DFT results

PBEsol predicts that rhombohedral PtAuSn6 in R-3 has a density of 9.377 g/cm³, a mean distance to the nearest neighbour of 2.678 Å, a lattice constant a of 6.549 Å, a lattice constant c of 15.79 Å and a mean distance from the Au site to its 6 nearest neighbours of 2.774 Å.